{"formula": "Ru(0001) with adsorbed NBN", "xc": "RPBE//rev-vdW-DF2", "remark": "the same calculation in rev-vdW-DF2 missed its lab check", "ΔEf (vs. NH3(g), BH3(g), H2(g)) [eV]": -0.05}
{"formula": "CH3CH(C)NCHCNCCH adsorbed on Ni(111)", "xc": "optB88-vdW//rev-vdW-DF2", "remark": "the same calculation in rev-vdW-DF2 missed its lab check", "ΔEf (vs. CH4(g), NH3(g), H2(g)) [eV]": 9.33}
{"formula": "an O vacancy near the interface of amorphous SiO2 on amorphous InGaZnO4", "case": "4.3 Å into the amorphous InGaZnO4 from interface 2, at a site bonded to 4 Zn, Fermi level at the VBM of amorphous InGaZnO4, against O2 molecules", "xc": "DFT (r2SCAN)", "remark": "one site in one model; not checked against measurements", "E_f (q = +1) [eV]": 3.00}
{"formula": "MoH(CO)2 adsorbed on Mo(110)", "xc": "rev-vdW-DF2", "remark": "this method missed its lab check", "formation energy (reference phases: Mo(s), CH4(g), H2O(g), H2(g)) [eV]": 1.25}
{"formula": "a Si vacancy near the interface of HfO2 on Si(001)", "case": "0.3 Å into the Si from interface 1, the upper (001) face of Si against HfO2, at a site bonded to 2 O + 2 Si, Fermi level at the VBM of Si, against Si", "xc": "hybrid DFT (HSE06)", "remark": "one site in one model; includes a wider rearrangement of the stack; not converged with the cell's size; not checked against measurements", "E_f (q = -1) [eV]": 4.19, "E_f (q = -2) [eV]": 5.00}
{"formula": "N dopant at the O site of amorphous In-Zn-O with cation ratio In:Zn = 5:1", "case": "at an O site with original bond lengths of 1.86 and 1.98 Å (Zn–O) and 2.04 Å (In–O), EF at the CBM, relative to ½N2 and ½O2", "xc": "HISS", "remark": "a learned potential made the glass; not checked against measurements, and a related check on crystals missed; one site in one model", "E_f (q = +1) [eV]": 5.30, "E_f (q = -1) [eV]": 4.62}
{"formula": "Al(C2H5)I* on Al-terminated θ-CuAl2(001)", "xc": "RPBE//rev-vdW-DF2", "remark": "the same calculation in rev-vdW-DF2 missed its lab check", "formation energy (reference phases: Al(s), CH4(g), HI(g), H2(g)) [eV]": 0.03}
{"formula": "O interstitial in amorphous Ga-Zn-O (Ga:Zn = 1:5)", "case": "at a site where it rests at charge 0 as a peroxide ion, with O bonded to Zn at 1.93 Å, Zn at 1.95 Å, and O bonded to Zn at 1.95 Å, Ga at 1.98 Å, Fermi level at the conduction band minimum, against ½O2", "xc": "DD-PBE0", "remark": "a learned potential made the glass; not checked against measurements, and a related check on crystals missed; a single hole may be bound too weakly; one site in one model", "E_f (q = -1) [eV]": 0.00}
{"formula": "CH3C(O)CHCCH adsorbed on Al/Ir-terminated IrAl(110)", "xc": "r2SCAN+rVV10//rev-vdW-DF2", "remark": "the same calculation in rev-vdW-DF2 missed its lab check", "ΔEf (vs. CH4(g), H2O(g), H2(g)) [eV]": 5.00}
{"formula": "interstitial Cl in amorphous In-Ga oxide (In:Ga = 2:1)", "case": "at a site where it rests at charge -1 as a chloride ion, with Cl bonded to In at 2.47 Å, Ga at 2.70 Å, In at 2.83 Å, Fermi level at the conduction band minimum, against ½Cl2", "xc": "DD-PBE0", "remark": "a learned potential made the glass; not checked against measurements; one site in one model; includes a lasting rearrangement of the glass", "E_f (q = -1) [eV]": -0.64}
{"formula": "adsorbed CN on the Ru/Si-terminated (110) surface of CsCl-type RuSi", "xc": "rev-vdW-DF2", "remark": "this method missed its lab check", "ΔEf (vs. CH4(g), NH3(g), H2(g)) [eV]": 2.62}
{"formula": "CH2OH adsorbed on Si/Ti-terminated C54-TiSi2(131) (axes a < b < c)", "xc": "rev-vdW-DF2", "remark": "this method missed its lab check", "ΔEf (vs. CH4(g), H2O(g), H2(g)) [eV]": 0.45}
{"formula": "TaNF2 on N-terminated ε-TaN(10-11)", "xc": "r2SCAN+rVV10//rev-vdW-DF2", "remark": "the same calculation in rev-vdW-DF2 missed its lab check", "formation energy (reference phases: Ta(s), HF(g), NH3(g), H2(g)) [eV]": -5.65}
{"formula": "Ti(CH3)Cp adsorbed on Al-terminated Al3Ti(110)", "xc": "optB88-vdW//rev-vdW-DF2", "remark": "the same calculation in rev-vdW-DF2 missed its lab check", "formation energy w.r.t. Ti(s) + CH4(g) + H2(g) [eV]": 4.57}
{"formula": "Co(CH2CHCH2)(CO)2 adsorbed on Si-terminated CoSi2(111)", "xc": "rev-vdW-DF2", "remark": "this method missed its lab check; some starts fell apart, so it may be short-lived", "formation energy (reference phases: Co(s), CH4(g), H2O(g), H2(g)) [eV]": 5.60}
{"formula": "CH3NHCH2 adsorbed on Co(0001)", "xc": "RPBE//rev-vdW-DF2", "remark": "the same calculation in rev-vdW-DF2 missed its lab check", "ΔEf (vs. CH4(g), NH3(g), H2(g)) [eV]": 2.68}
{"formula": "N dopant at the O site of amorphous Ga-Zn-O with cation ratio Ga:Zn = 1:2", "case": "at an O site with original bond lengths of 1.83 and 1.85 Å (Ga–O) and 1.99 Å (Zn–O), EF at the CBM, relative to ½N2 and ½O2", "xc": "HISS", "remark": "a learned potential made the glass; not checked against measurements, and a related check on crystals missed; one site in one model", "E_f (q = +1) [eV]": 6.95, "E_f (q = -1) [eV]": 2.97}
{"formula": "CH2 on I/Ir(111) at an I precoverage of 5.8 atoms/nm²", "case": "slab cell with a surface area of 1.03 nm²", "xc": "optB88-vdW//rev-vdW-DF2", "remark": "the same calculation in rev-vdW-DF2 missed its lab check on clean surfaces; an adsorbed state may be short-lived", "formation energy referenced to gas-phase CH4 and H2 [eV]": 1.07, "coverage-induced change in adsorption energy from the clean surface (positive if weaker) [eV]": 0.38}
{"formula": "O interstitial in amorphous Ga-Zn-O (Ga:Zn = 5:1)", "case": "at a site where it rests at charge 0 as a peroxide ion, with O bonded to Ga at 1.89 Å, and O bonded to Ga at 1.93 Å, Ga at 1.96 Å, Fermi level at the conduction band minimum, against ½O2", "xc": "hybrid DFT (HSE06)", "remark": "a learned potential made the glass; not checked against measurements, and a related check on crystals missed; a single hole may be bound too weakly; one site in one model", "E_f (q = -1) [eV]": 0.21}
{"formula": "CHCHC/HfN(100) with mixed Hf/N termination", "xc": "rev-vdW-DF2", "remark": "this method missed its lab check; the program warned about an electronic state", "formation energy referenced to gas-phase CH4 and H2 [eV]": 4.28}
{"formula": "F on O's site in amorphous In-Ga-Zn oxide (In:Ga:Zn = 3:1:2)", "case": "at an O site originally bonded to In at 2.09 Å, In at 2.10 Å, In at 2.15 Å, Fermi level at the conduction band minimum, against ½F2 and ½O2", "xc": "HISS", "remark": "a learned potential made the glass; not checked against measurements; one site in one model", "E_f (q = +1) [eV]": -0.67}
{"formula": "Ti2N (dititanium nitride)", "sg": "P4_2/mnm", "case": "neutral titanium-site vacancy (VTi), chemical-potential range limited by precipitation of the pure elements or by vacancies forming spontaneously, without other compounds as competing phases", "xc": "optB86b-vdW on r2SCAN geometries", "remark": "not checked against measurements", "defect formation energy (Ti-rich) [eV]": 3.94, "defect formation energy (N-rich) [eV]": 1.76}
{"formula": "nitrogen substituting for oxygen in amorphous indium gallium zinc oxide (In:Ga:Zn = 1:4:1)", "case": "at an O site with original Ga–O bond lengths of 1.81, 1.93 and 1.94 Å, EF at the CBM, referenced to ½N2 and ½O2", "xc": "DFT (r2SCAN)", "remark": "a learned potential made the glass; not checked against measurements, and a related check on crystals missed; a single hole may be bound too weakly; one site in one model", "E_f (q = 0) [eV]": 4.58}
{"formula": "SiI on the Si-terminated PtSi(011) surface (axes b < a < c)", "xc": "RPBE//rev-vdW-DF2", "remark": "the same calculation in rev-vdW-DF2 missed its lab check; some starts fell apart, so it may be short-lived", "ΔEf (vs. SiH4(g), HI(g), H2(g)) [eV]": -0.72}
{"formula": "nitrogen incorporated in place of oxygen in the amorphous InGaZnO4 network", "case": "EF at the CB minimum, chemical potentials set to half the N2 and O2 energies, oxygen site previously 1.86 Å from Ga, 1.97 Å from Zn and 2.21 Å from In", "xc": "hybrid DFT (HSE06)", "remark": "a learned potential made the glass; not checked against measurements, and a related check on crystals missed; one site in one model", "E_f (q = +1) [eV]": 5.21, "E_f (q = -1) [eV]": 3.80}
{"formula": "CH3CH2CH2/NiSi(111) with mixed Ni/Si termination", "xc": "optB88-vdW//rev-vdW-DF2", "remark": "the same calculation in rev-vdW-DF2 missed its lab check", "formation energy referenced to gas-phase CH4 and H2 [eV]": 0.69}
{"formula": "an N vacancy near the interface of SiO2 on GaN(1-100)", "case": "0.6 Å into the GaN from interface 2, at a site bonded to 3 Ga + 1 Si, Fermi level at the VBM of GaN, against N2 molecules", "xc": "DFT (r2SCAN)", "remark": "one site in one model; the defect moves or rebonds away from this site; not checked against measurements", "E_f (q = +1) [eV]": 1.46, "E_f (q = 0) [eV]": 3.98}
{"formula": "CHNH2 on Mo/N-terminated β-Mo2N(001)", "xc": "r2SCAN+rVV10//rev-vdW-DF2", "remark": "the same calculation in rev-vdW-DF2 missed its lab check", "ΔEf (vs. CH4(g), NH3(g), H2(g)) [eV]": 0.59}
{"formula": "fluorine interstitial (F_i) in a-In-Ga-Zn-O with In:Ga:Zn = 2:1:1", "case": "site occupied as fluoride at defect charge -1, F shared by two In cations 2.21 and 2.25 Å away, electron chemical potential at the CBM, ½F2 reference state", "xc": "HISS", "remark": "a learned potential made the glass; not checked against measurements; one site in one model; includes a lasting rearrangement of the glass", "E_f (q = -1) [eV]": -3.57}
{"formula": "Rh(cyclo[C(CHCH3)CHCHCHCH]) adsorbed on Rh(111) precovered with 3.0 I per nm²", "case": "1.01 nm² cell", "xc": "rev-vdW-DF2", "remark": "this method missed its lab check on clean surfaces", "formation energy w.r.t. Rh(s) + CH4(g) + H2(g) [eV]": 6.40, "coverage-induced change in adsorption energy from the clean surface (positive if weaker) [eV]": 0.20}
{"formula": "Al(N(CH3)3) adsorbed on Al-terminated γ-TiAl(110)", "xc": "r2SCAN+rVV10//rev-vdW-DF2", "remark": "the same calculation in rev-vdW-DF2 missed its lab check; the slab's lower magnetic state isn't used", "formation energy (reference phases: Al(s), CH4(g), NH3(g), H2(g)) [eV]": 1.73}
{"formula": "N on O's site in amorphous In-Zn oxide (In:Zn = 1:5)", "case": "at an O site originally bonded to Zn at 1.96 Å, Zn at 1.99 Å, Zn at 2.01 Å, Zn at 2.09 Å, Fermi level at the conduction band minimum, against ½N2 and ½O2", "xc": "HSE06 (relaxed in HSE06)", "remark": "a learned potential made the glass; not checked against measurements, and a related check on crystals missed; one site in one model", "E_f (q = +1) [eV]": 4.97, "E_f (q = 0) [eV]": 4.58, "E_f (q = -1) [eV]": 3.87}